O diffusion along the Σ5 (001) twist grain boundary in fcc Cu was studied in RPBE (remark: the same calculation in r2SCAN missed its lab check), where its segregation energy referenced to the solute's lowest-energy site in bulk Cu (negative values favor segregation) equals -0.72 eV.

Within optB88-vdW//rev-vdW-DF2, the surface step Al(C₂H₅)₂* + CuCl* → Al(C₂H₅)₂Cl* + Cu* on the Al/Cu-terminated (101) surface of θ-CuAl₂ (remark: this method puts whole depositions too far uphill) is found to have a reaction energy relative to isolated adsorbed species, without coadsorbate interactions of -0.35 eV.

An O atom (bonded to 1 In, 2 Ga and 1 Zn at 1.84 to 2.23 Å) in amorphous InGaZnO_x (In/Ga/Zn molar ratio 1/4/1) (pristine, quenched model 4) was studied in LAK on r2SCAN geometries (remark: such values missed their lab check; a learned potential made the glass), where its ¹⁷O quadrupole coupling constant (C_Q) equals 2.34 MHz.

A W atom (in C10H24N3W; bonded to 3 N, and to N of the surface) of the adsorbed product of the step W(NtBu)2(NMe2)2 → W(NtBu)2(NMe2)* + NMe2* on bare, unpassivated (100) TiN (θ = 0.86 nm⁻²) was studied in PBEsol ΔSCF on r2SCAN+rVV10 geometries (remark: not checked against measurements; the product may have lower forms; less sure for a transition metal in a compound), where its core-level W 4f7/2 binding-energy shift (relative to W bonded to 4 N in gaseous W(NtBu)2(NMe2)2, after adding the adsorbate-free surface's work function) equals -2.57 eV.

Within HSE06, a Sn-vacancy complex in cubic diamond (C) (minimum-energy configuration at every charge state) is found to have a formation enthalpy change ΔHf of the defect (q = -2, EF = E_VBM) at -1.5% hydrostatic volumetric strain of 504 meV, a formation enthalpy change ΔHf of the defect (q = -2, EF = E_VBM) at +1.5% hydrostatic volumetric strain of -497 meV, a strain-induced change in formation energy of the defect in charge state -2 with the Fermi level at the valence band maximum, most favourable orientation, (001) biaxial strain of -2% of 880 meV, a strain-induced change in formation energy of the defect in charge state -2 with the Fermi level at the valence band maximum, most favourable orientation, (001) biaxial strain of +2% of -1684 meV, a formation energy at -1% strain under [110] uniaxial stress relative to the unstrained crystal, charge state -2, energetically most favourable orientation, Fermi level at the valence band maximum of 26 meV and a formation energy at +1% strain under [110] uniaxial stress relative to the unstrained crystal, charge state -2, energetically most favourable orientation, Fermi level at the valence band maximum of -574 meV.

The band of the O-H stretch of weakly hydrogen-bonded OH bonded to two Al (one mode per cell) at the reacting site after the step O-SiMe3* + TiCl4 → O-TiCl3* + SiMe3Cl (earlier: SiMe3(NMe2) binds at O-H and loses NMe2 as HNMe2) on hydroxylated α-Al2O3(0001), with 15.3 bridging OH per nm² (1.4 nm² cell) was studied in PBEsol (remark: not checked against measurements; the product may have lower forms), where its integrated IR absorption intensity per cell, polarised along the surface normal equals 86 km/mol.

Within r2SCAN+rVV10, orthorhombic Pca2₁ Hf₀.₅Zr₀.₅O₂ ((011) growth plane, -1% biaxial strain, disorder represented by a single quasi-random Hf₁₆Zr₁₆O₆₄ supercell) is found to have a ⟨δ_polar⟩ of the anions from fluorite sites of 0.292 Å.

Within r2SCAN ΔSCF, a complex of a Ti substitutional on Hf and a Ca substitutional on Hf in monoclinic HfO₂ (charge -2, atom: Ti with 7 O at 1.78 to 2.56 Å, part of the defect) (remark: such values missed their lab check, which had only other elements) is found to have a Ti 2p binding energy minus that of titanium substituting for hafnium in charge state 0 of -0.58 eV, a Ti 2p BE shift due to initial-state effects, relative to the Ti-on-Hf defect at q = 0 of -0.77 eV and a final-state component of the Ti 2p CLS (vs. Ti_Hf with q = 0) of 0.19 eV.